DFT results

Crystal & Space group & Functional & Result & experiment \\
\hline
RbTa8B2Te8 & Pmn21 & r2SCAN meta-GGA & density 7.94 g/cm³; energy above competing phases -21 meV/atom; cohesive energy 5.61 eV/atom; states at Fermi level 0.45 per eV per atom & - \\
Ru2VGe & Fm-3m & DFT (PBEsol) & density 10.25 g/cm³; energy above competing phases -34 meV/atom; states at Fermi level 0.60 per eV per atom & - \\
calcium iridate & C2/m, No. 12 & r2SCAN meta-GGA & density 7.47 g/cm³; energy above competing phases 109 meV/atom; cohesive energy 5.34 eV/atom; states at Fermi level 0.22 per eV per atom & - \\
Y7BeIr16O48 & P31m & r2SCAN meta-GGA & density 8.35 g/cm³; energy above competing phases 97 meV/atom; cohesive energy 5.51 eV/atom & - \\
CsZr3Te2 & Cmcm & rev-vdW-DF2 & density 6.41 g/cm³; energy above competing phases 41 meV/atom; states at Fermi level 0.60 per eV per atom & - \\
OsGe20Te2 & P-3m1, No. 164 & r2SCAN+rVV10 & density 5.94 g/cm³; cohesive energy 4.09 eV/atom & - \\
Mn4Fe10Si4Bi5 & Cmmm & r2SCAN meta-GGA & density 8.67 g/cm³; energy above competing phases 285 meV/atom; cohesive energy 3.80 eV/atom; states at Fermi level 0.41 per eV per atom & - \\
BaBiO2(NO3) & Cm, No. 8 & r2SCAN meta-GGA & density 5.49 g/cm³; energy above competing phases -19 meV/atom; cohesive energy 4.38 eV/atom & - \\
CsCa3O & Amm2 & r2SCAN meta-GGA & density 1.99 g/cm³; energy above competing phases 81 meV/atom; cohesive energy 3.16 eV/atom; states at Fermi level 0.68 per eV per atom & - \\
Al2C & P6_3/mmc, No. 194 & r2SCAN meta-GGA & density 2.79 g/cm³; energy above competing phases 99 meV/atom; cohesive energy 5.01 eV/atom & - \\
Y4Si2O7S3 & I41/amd & r2SCAN meta-GGA & density 4.43 g/cm³; energy above competing phases -3 meV/atom; cohesive energy 6.58 eV/atom & Y4Si2O7S3 (phase not stated): density 4.451 g/cm³ (100 K, X-ray density) \\
Zr2Te5 & Pmma & r2SCAN+rVV10 & density 5.85 g/cm³; cohesive energy 4.33 eV/atom; states at Fermi level 0.042 per eV per atom & - \\
La4AlTe3 & I4/mmm & r2SCAN meta-GGA & density 5.86 g/cm³; energy above competing phases 17 meV/atom; cohesive energy 4.74 eV/atom; states at Fermi level 0.38 per eV per atom & - \\
Ba2La2Sb3 & I-4 & r2SCAN meta-GGA & density 5.91 g/cm³; energy above competing phases 62 meV/atom; cohesive energy 4.11 eV/atom; states at Fermi level 0.81 per eV per atom & - \\
CsInS2 & C2/c, No. 15 & r2SCAN+rVV10 & density 4.11 g/cm³; energy above competing phases -62 meV/atom; cohesive energy 3.61 eV/atom & - \\
orthoferrite YFO & - & r2SCAN+U & density 5.67 g/cm³; energy above competing phases -12 meV/atom & density 5.667 g/cm³ (perovskite, from unit-cell volume) \\
Ba8Nb8C7N8 & P-4m2, No. 115 & r2SCAN meta-GGA & density 6.01 g/cm³; cohesive energy 5.99 eV/atom; states at Fermi level 0.117 per eV per atom & - \\
SnV2Br6 & C2/m, No. 12 & r2SCAN+rVV10 & density 4.44 g/cm³; cohesive energy 3.52 eV/atom & - \\
SrCaNi & Pnma, No. 62 & r2SCAN meta-GGA & density 3.60 g/cm³; cohesive energy 2.75 eV/atom; states at Fermi level 0.403 per eV per atom & - \\
GeSiO4 & P3121 & r2SCAN+rVV10 & density 3.59 g/cm³; energy above competing phases 62 meV/atom; cohesive energy 5.80 eV/atom & - \\
CsNb16Si4Te16 & I4/m, No. 87 & r2SCAN+rVV10 & density 5.98 g/cm³; energy above competing phases -24 meV/atom; cohesive energy 5.31 eV/atom; states at Fermi level 0.11 per eV per atom & - \\
KMn4Ir2As2 & P4/mmm & r2SCAN meta-GGA & density 7.93 g/cm³; energy above competing phases 31 meV/atom; cohesive energy 4.27 eV/atom; states at Fermi level 0.23 per eV per atom & - \\
TbGa3 & Pm-3m, No. 221 & r2SCAN meta-GGA & density 7.99 g/cm³; energy above competing phases 44 meV/atom; states at Fermi level 0.42 per eV per atom & - \\
Mn2Fe3As4 & P4_2/m, No. 84 & r2SCAN meta-GGA & density 6.79 g/cm³; cohesive energy 3.74 eV/atom; states at Fermi level 0.332 per eV per atom & - \\
MoTc2Al & Fm-3m & r2SCAN meta-GGA & density 9.14 g/cm³; energy above competing phases 49 meV/atom; cohesive energy 5.73 eV/atom; states at Fermi level 0.74 per eV per atom & - \\
NaSiTe2 & P-1 & r2SCAN+rVV10 & density 4.01 g/cm³; energy above competing phases 0 meV/atom; cohesive energy 3.27 eV/atom & - \\
LaNi2P2 & I4/mmm & r2SCAN meta-GGA & density 6.60 g/cm³; energy above competing phases 14 meV/atom; cohesive energy 5.06 eV/atom; states at Fermi level 0.61 per eV per atom & - \\
RuIr2Al2Si & P4mm, No. 99 & DFT (PBEsol) & density 12.03 g/cm³; energy above competing phases 54 meV/atom; states at Fermi level 0.26 per eV per atom & - \\
In3Si23 & Pm-3n, No. 223 & r2SCAN meta-GGA & density 3.11 g/cm³; energy above competing phases 126 meV/atom; cohesive energy 4.28 eV/atom; states at Fermi level 0.21 per eV per atom & - \\
Ag2ZnBr2Cl2 & F-43m, No. 216 & r2SCAN meta-GGA & density 4.91 g/cm³; energy above competing phases 41 meV/atom; cohesive energy 2.58 eV/atom & - \\
Sn5O6 & P-1 & r2SCAN meta-GGA & density 5.79 g/cm³; energy above competing phases 46 meV/atom; cohesive energy 4.52 eV/atom & - \\
Ba2Sr(O2)3 & I4/mmm & r2SCAN+rVV10 & density 5.44 g/cm³; energy above competing phases 27 meV/atom; cohesive energy 4.75 eV/atom & - \\